Computed values

Compound, Space group, System, Functional, Remark, Surface energy [J/m2]
CuPt-ordered Ga0.5Al0.5As, -, (10-11) facet, r²SCAN+rVV10, may be polar, 1.14
SrSnBr4, C2/m, (201) surface, r2SCAN meta-GGA, -, 0.07
GeO2 (germanium(IV) oxide), #43, (110) facet, r2SCAN meta-GGA, -, 0.98
paraelectric lithium metaniobate, -, (02-21) facet, r2SCAN meta-GGA, perhaps lowered by a distortion, 1.02
S (elemental sulfur), #148, (41-50) facet, r²SCAN+rVV10, -, 0.19
Pb3GeS4, Pmn21, (010) surface, r²SCAN+rVV10, -, 0.32
CsCl-type osmium monosilicide, -, (100) facet, r2SCAN meta-GGA, -, 2.01
CuMg3Sc4, #123, (001) facet, r²SCAN+rVV10, -, 1.14
Hf3Ti2Al3, R-3m, (11-20) surface, r2SCAN meta-GGA, -, 1.88
BeHgS2, #122, (103) facet, r²SCAN+rVV10, -, 0.71
V2SiO5, #141, (112) facet, r2SCAN meta-GGA, -, 1.55
Ca3CuON2, P4/mmm, (001) surface, r²SCAN+rVV10, -, 1.02